Computed values

r2SCAN+rVV10 predicts that one Pt atom on free-standing monolayer h-BN with a Stone-Wales defect (where it lands from above) (remark: this method missed its lab check; the atom heals the defect) has an out-of-plane position relative to the sheet center plane of 2.01 Å. r2SCAN+rVV10 predicts that a single Sb atom adsorbed on suspended single-layer black phosphorus has a lowest-energy charge state for a mid-gap Fermi level of 0.00 e. PBEsol on r2SCAN+rVV10 geometries predicts that a t-HfO2 (112) slab in vacuum (P42/nmc, 8 cation layers) (orientation given for a 3.6 × 3.6 × 5.2 Å bulk cell, each surface carrying 1 adsorbed H2O per 36 Å²) (remark: not checked against measurements; it may have no barrier to the lower form; sensitive to the arrangement of H; only metastable) has an absolute vacuum-level difference between the two surfaces of 0.19 eV. scalar-relativistic r2SCAN gives the V + Tl system (two neutral atoms in free space) (spin treatment: unrestricted, state: lowest found) a ⟨S**2⟩ at r = 2.2 Å of 12.01 and a ⟨S**2⟩ at r = 2.4 Å of 12.01. ωB97X-D3(BJ) gives the precursor complex in the gas-phase ligand metathesis of MoBr4 with Al(CH3)2Cl giving MoBr3Cl and Al(CH3)2Br (triplet state) a r(Mo–Br) of the scissile bond of 2.46 Å, a MBO of the Mo–Br bond that breaks in the reaction of 0.86, a r(Al–Cl) of the scissile bond of 2.11 Å, a MBO of the Al–Cl bond that breaks in the reaction of 1.17, a d(Mo–Cl) for the bond formed by the reaction of 3.99 Å and a MBO of the Mo–Cl bond that forms in the reaction of 0.00. DD-RSH-CAM predicts that the Sr_In defect in rhombohedral ZnInGaO4 [R3m] (remark: a lower state may be missing; a further charge may be stable; this method missed its lab check) has a lowest stable defect charge state of -1 e. GGA-PBEsol gives the hexagonal Ru (20-21) surface [P63/mmc] (non-reconstructed, misoriented from (10-10), terraces capped by a narrowly spaced plane pair, energetically preferred edge termination at the PBEsol level, its lowest-coordination site being Ru with 8 nearest neighbors) (remark: not checked against measurements) a specific surface energy of 3.47 J/m^2. r²SCAN gives H bound to the Mo vacancy in cubic Mo3Si [Pm-3n] (H adjacent to 3 Mo and 1 Si) a closest H-Mo contact of 1.87 Å, a closest H-Si contact of 2.39 Å and a H–vacancy distance (vacancy on the nearest ideal Mo site) of 1.37 Å. r2SCAN+rVV10//rev-vdW-DF2 predicts that O* on Ir(111) with 5.0 pre-adsorbed O* per nm² (periodic surface cell of 1.61 square nanometres) (remark: the same calculation in rev-vdW-DF2 missed its lab check on clean surfaces) has an E_form using H2O gas and H2 gas as references of 0.70 eV. GGA-PBEsol predicts that wurtzite-type AlN with indium substituted on 4.17% and yttrium on 4.17% of the cation sites (zero stress, single Al44In2Y2N48 SQS, monodomain state) (remark: not checked against measurements) has a piezoelectric stress coefficient e33 of 1.63 C/m², a piezoelectric stress coefficient e31 of -0.66 C/m², a piezoelectric stress coefficient e15 of -0.36 C/m² and an e31,f of -1.21 C/m². r2SCAN+rVV10 predicts that polar Pca2₁ HfO2 with cation-site fractions of 6.25% Y and 6.25% Nb (zero external stress, random alloy modelled by one Hf28Y2Nb2O64 SQS) has a mean Bader net atomic charge on yttrium of 2.25 e, a mean Bader net atomic charge on hafnium of 2.73 e, a mean Bader net atomic charge on niobium of 2.88 e and a mean Bader net atomic charge on oxygen of -1.36 e. optB88-vdW on rev-vdW-DF2 geometries predicts that an ordered monolayer of the alcohol C8H18O (R-OH → RO* + H*, R = octyl, H* on a surface anion) on bare α-Al2O3(0001) (2.56 molecules per nm², 1 per cell) (remark: not checked against measurements) has a reaction energy per molecule relative to the uncoated surface and gas-phase molecules (negative = favorable) of -2.60 eV.